Simulation summary

La2Ni3PdAu3 (No. 8) | PBEsol (remark: doubtful: the cell and its end members may not have kept one structure) | formation energy referenced to the Fmmm phases of La2Ni3Pd4 and La2Ni3Au4 -9.413 meV per atom
Ni3Cu7 (C2/m) | BEEF-vdW (remark: doubtful: it includes the strain energy of another functional's geometry) | heat of formation 0.0 eV/atom
Hf2RhZn, thin (110)-oriented layer, roughly 9 Å in thickness, outermost Rh sites occupied by Cu | HSEsol | D(E) averaged from about 0.2 eV below to about 0.2 eV above EF 0.721 states/eV per atom
NiAs-type CoSb (11-20) surface (No. 194), 3.8 Å slab | LDA | net magnetization 0.2 μB per atom